Simulation summary

Mg2 O4 Pb1 (No. 74)
functional: r2SCAN meta-GGA
formation energy: -2.10 eV/atom

As8 Ga6 Ge1 Mg1 (No. 216)
functional: r2SCAN meta-GGA
formation energy: -0.39 eV/atom

Al1 F2 N1 Se1 Si1 (No. 9)
functional: r2SCAN+rVV10
formation energy: -2.21 eV/atom

Y2ZnAs2Se (R-3m)
functional: r2SCAN+rVV10
formation energy: -1.40 eV/atom

Al15 Fe32 Si1 V16 (No. 229)
functional: r2SCAN meta-GGA
formation energy: -0.27 eV/atom

Al2 O5 W1 (No. 14)
functional: r2SCAN meta-GGA
formation energy: -2.81 eV/atom

Al1 Cr4 S8 Si1 (No. 26)
functional: r2SCAN+U
formation energy: -0.89 eV/atom

Mn1 Ni4 (No. 87)
functional: r2SCAN meta-GGA
formation energy: -0.11 eV/atom